formula  space group  system  theory  remark  result
the reaction CH3C(CH)CH2* → CH3C(CH)CH* + H* on Al/Cu-terminated θ-CuAl2(101)  -  -  optB88-vdW//rev-vdW-DF2  not checked against measurements; the surface itself rearranges  surface reaction energy ΔE, each adsorbate in its own cell 0.30 eV
am-HfO2 with a surface OH concentration of 6.7 per nm²  -  intact adsorbed Ti(OMe)4, adsorbate coverage of 0.84 per nm²  r2SCAN on r2SCAN+rVV10 geometries  one small patch, and a learned potential made the glass; a bond of the surface opens  E_vac(with adsorbate) − E_vac(without adsorbate) -0.31 eV
ScF3(100) slab at its fivefold-coordinated site  -  reaction Sc(PEt3)* + 3 F* → Sc vacancy + ScF3(PEt3)(g) at a top Sc atom (originally bonded to 5 F), 1.62 nm² surface cell  RPBE//r2SCAN+rVV10  not checked against measurements; includes a rearrangement of the surface; the vacancy's form may be peculiar to r2SCAN+rVV10  ΔE_des of the etch product 3.94 eV
the reaction MoH2Cp2(g) + 5 SiH2I2(g) → MoSi2(s) + 2 cyclo[CH(SiI3)CHCHCHCH](g) + SiI4(g) + 6 H2(g)  -  -  r2SCAN+rVV10//rev-vdW-DF2  this method missed its lab check, putting depositions too far uphill  E_elec(products) − E_elec(reactants) -1.76 eV; Gibbs free energy of reaction at 200 °C and 1 bar partial pressure of each gas -3.13 eV; Gibbs free energy of reaction at 300 °C and 1 bar partial pressure of each gas -3.38 eV; Gibbs free energy of reaction at 400 °C and 1 bar partial pressure of each gas -3.64 eV
Ru(C6H6)(chd) adsorbed on Ru(0001) precovered with 7.5 CO per nm²  -  1.59 nm² cell, chd: 1,3-cyclohexadiene  optB88-vdW//rev-vdW-DF2  the same calculation in rev-vdW-DF2 missed its lab check on clean surfaces  surface binding energy of the adsorbate, E_b (negative if bound) -1.76 eV; shift in adsorption energy vs. the clean surface (positive if weaker) -0.11 eV
α-cristobalite SiO2(101) with a trimethylsiloxy grafting density of 2.4 nm⁻² and 2.4 OH groups per nm²  -  band of the O-H stretch of OH bonded to Si (one mode per cell) at the reacting site before the step O-H* + SiMe3(NMe2) → O-SiMe3* + HNMe2, cell area 1.6 nm²  rev-vdW-DF2  not checked against measurements; one of several forms of this termination  I_IR per cell (E ⊥ surface) 3.7 km/mol
rutile (titanium dioxide)  -  manganese replacing titanium, charge +1, spin 2, about C1 symmetry, nucleus: Mn with 6 O at 1.86 to 1.96 Å, part of the defect and with the most spin  hybrid DFT (HSE06)  a lower, rearranged state exists  spin-up minus spin-down electron count in the atom's Voronoi cell 2.864 electrons; s contribution to the site's PAW-sphere spin magnetisation 0.013 electrons; atomic p spin population ρ_p (PAW sphere) 0.023 electrons; d contribution to the site's PAW-sphere spin magnetisation 2.833 electrons
hafnium  P6_3/mmc  iridium diffusion by exchange with a vacancy, replacing hafnium, with a hafnium-site vacancy as its partner  RPBE on r2SCAN geometries  not checked against measurements  in-plane migration barrier, (001) plane 0.87 eV; upper bound on the migration barrier for three-dimensional diffusion 1.06 eV; maximum saddle-point energy of the dopant-moving jumps, with the lowest dopant–vacancy pair as zero 0.87 eV; solute–vacancy binding energy (positive = attractive) 0.18 eV
α-alumina  R-3c  carbon replacing oxygen next to carbon replacing oxygen, q = 0, S = 1, approximate C1 symmetry  DD-PBE0 on HSE06 geometries  such values missed their lab check; not corrected for spin contamination; values under 150 MHz may be the supercell's  spin-spin contribution to the zero-field splitting D 8452 MHz; magnitude of the spin-spin contribution to the fine-structure parameter E 79 MHz
loss of the cyclo-CCHCHCHCH ligand from Ir(cyclo-CCHCHCHCH)(CH2CHCHCH2)* to the Ir(211) surface, leaving Ir(CH2CHCHCH2)*  -  -  harmonic transition-state theory on rev-vdW-DF2  this method missed its lab check on barriers; an adsorbate's ring lies on the surface, and has nearly left its metal  log10 of the forward rate coefficient in s⁻¹ at 200 °C -1.8; log10 of the forward rate coefficient in s⁻¹ at 300 °C 0.9; log10 of the forward rate coefficient in s⁻¹ at 400 °C 2.8
amorphous gallium zinc oxide with an atomic Ga:Zn ratio of 1:2  -  Ga atom (neighbours O at 1.80, 1.84, 1.85 and 1.85 Å; nearest metal Ga at 3.09 Å), quenched, defect-free, sample ID 7  r2SCAN ΔSCF  not checked against measurements; a learned potential made the glass  Ga 2p BE shift vs. mean Ga BE of the defect-free film -0.08 eV
In-Ga-Zn oxide (amorphous, 3:2:1 metal atomic ratio)  -  O atom (bonded to 2 In, 1 Ga and 1 Zn at 1.94 to 2.20 Å), quenched, defect-free, sample ID 3  r2SCAN with semicore states  such values missed their lab check; a learned potential made the glass  oxygen-17 quadrupolar coupling C_Q -2.71 MHz